ScLuO3 (space group R-3) | DFT (PBEsol) (remark: doubtful: it includes the strain energy of another functional's geometry) | ΔE relative to the R32 configuration -4.955 meV atom⁻¹